Calculated properties

When the reaction MoO(HCl)(NH2)* → MoO(NH2)* + HCl* on Mo/N-terminated β-Mo2N(001) is calculated with RPBE//rev-vdW-DF2 (remark: this method puts whole depositions too far uphill), the reaction energy with each species adsorbed separately is -0.75 eV.
When decomposition of adsorbed Al(CH$_3$)$_2$ to adsorbed Al(CH$_3$) and adsorbed CH$_3$ on Al/Rh-terminated RhAl(110) is calculated with r2SCAN+rVV10//rev-vdW-DF2 (remark: this method puts whole depositions too far uphill), the reaction energy with each species adsorbed separately is -0.35 eV.
We ran r2SCAN+rVV10 on the reaction O-H* + Ru(chd)(CO)3 → O-Ru(CO)3(chd·H)* (Ru(chd)(CO)3 = tricarbonyl(1,3-cyclohexadiene)ruthenium) on amorphous Al$_2$O$_3$ with 7.2 OH/nm² (1.11 nm² supercell) (remark: not checked against measurements; one patch of a glass that a learned potential made; the slab has a lower form) and found that its ΔE$_r$ for forming the adsorbed products from the non-interacting reactants is 0.13 eV.
We ran rev-vdW-DF2//r2SCAN+rVV10 on the reaction [C4H10O3P]H* + HfCl4 → [C4H10O3P]HfCl3* + HCl at a full inhibitor layer of butylphosphonic acid (bound by BuPO3H2 → PC4H10O3* + ½ H2; 5.7 per nm²), less one molecule per cell, on clean Ru(0001) surface (1.57 nm² supercell) (remark: not checked against measurements; the reference layer relaxed to a lower form) and found that its ΔE$_r$ for forming the adsorbed products from the non-interacting reactants is -1.53 eV and its overall energy change of reaction from isolated reactants to isolated products is -1.15 eV.
When the reaction Cl* + H* → HCl(g) (recombinative desorption) with one atom from each of two neighbouring top atoms that aren't dimerised (SiH-Cl and SiH-H) on Si(001)-2×1:H (otherwise fully H-covered) at −3.0% in-plane strain (2.22 nm² surface cell) is calculated with HSE06-D3(BJ)//r2SCAN+rVV10 (remark: not checked against measurements), the overall reaction energy, products separated is 0.86 eV, the pre-desorption reaction energy (to adsorbed products) is 0.70 eV and the energy needed to release the adsorbed product into the gas phase is 0.16 eV.
When the reaction SiH3(g) + H* → SiH4(g) (abstraction by a radical) at a surface Ge atom on H/Ge(111) (1.25 nm² surface cell) is calculated with RPBE//r2SCAN+rVV10 (remark: not checked against measurements; its electronic state is in doubt), the ΔE$_{rxn}$ from the separated reactants to the adsorbed products, prior to desorption is -0.79 eV and the energy needed to release the adsorbed product into the gas phase is -0.14 eV.
We ran HSE06-D3(BJ)//r2SCAN+rVV10 on the reaction N-H* + Ru(EtCp)2 → N-Ru(EtCp)* + EtCpH (Ru(EtCp)2 = bis(ethylcyclopentadienyl)ruthenium) at a full inhibitor layer of pivalic acid (bound by tBuCOOH + NH2* → C5H9O2* + NH3; 3.4 per nm²), less one molecule per cell, on amorphous Si$_3$N$_4$ film surface with NH$_2$ and NH site densities of 4.3 and 4.3 nm⁻², respectively (1.16 nm² supercell) (remark: not checked against measurements; its edge-sharing tetrahedra may be unusually reactive; one patch of a glass that a learned potential made; the slab has a lower form) and found that its ΔE$_r$ for forming the adsorbed products from the non-interacting reactants is 2.91 eV and its overall energy change of reaction from isolated reactants to isolated products is 2.36 eV.
When the reaction WOCl4 → WOCl3* + Cl* at a full inhibitor layer of butanethiol (bound by BuSH → C4H9* + S* + ½ H2; 2.7 per nm²), less one molecule per cell, on bare W(110) (1.48 nm² cell) is calculated with rev-vdW-DF2//r2SCAN+rVV10 (remark: not checked against measurements), the ΔE$_r$ for forming the adsorbed products from the non-interacting reactants is -3.86 eV.
We ran RPBE//rev-vdW-DF2 on Ta(CH$_3$)Cl$_2$_ads → Ta(CH$_3$)Cl_ads + Cl_ads on aluminum-terminated Al$_3$Ta(110) (remark: this method puts whole depositions too far uphill) and found that its reaction energy with each species adsorbed separately is -0.02 eV.
We ran optB88-vdW//rev-vdW-DF2 on the reaction SiF2CH3* → SiFCH3* + F* on Si-terminated PtSi(011) (axes b < a < c) (remark: not checked against measurements) and found that its reaction energy with each species adsorbed separately is 0.04 eV.
When the reaction [C8H17O3P]H* + RuO4 → [C8H17O3P]ORuO2(OH)* at a full inhibitor layer of octylphosphonic acid (bound by OctPO3H2 + OH* → PC8H18O3* + H2O; 4.1 per nm²), less one molecule per cell, on amorphous SiO2 with 4.1 OH per nm² (1.45 nm² cell) is calculated with optB88-vdW//r2SCAN+rVV10 (remark: not checked against measurements; one patch of a glass that a learned potential made; the reference layer relaxed to a lower form; the slab has a lower form), the ΔE$_r$ for forming the adsorbed products from the non-interacting reactants is -0.94 eV.
When the reaction CH3O* → CH3* + O* on Pt(111) is calculated with r2SCAN+rVV10//rev-vdW-DF2 (remark: not checked against measurements), the reaction energy with each species adsorbed separately is -0.35 eV.